Q: What does DD-PBE0 on HSE06 geometries give for the boron–vacancy complex (B_Ga–v_Ga) in zinc-blende GaAs (charge -1, spin 1, about Cs symmetry, nucleus: As with 4 Ga at 2.45 to 2.48 Å, 6.87 Å from the atom with the most spin, mean of 2 alike) (remark: the isotropic part lacks core polarization)?
A: The A_iso(⁷⁵As) is 6.85 MHz and the ⁷⁵As anisotropic hyperfine constant b (A∥ = a + 2b) is 8.44 MHz.